First-principles data

r²SCAN+rVV10 gives an unsupported 6-cation-layer (001) slab cleaved from ferroelectric o-ZrO₂ (Pca21) (polar along c, added Cl⁻/H⁺ ion pairs at 1 per 27 Å² cell, anion on the positive face and cation on the negative) (remark: not checked against measurements; rough, as the bare film leaves this phase) a total-energy change per pair of compensating surface charges, relative to the bare film, with HCl consumed (negative if favored) of -1.452 eV.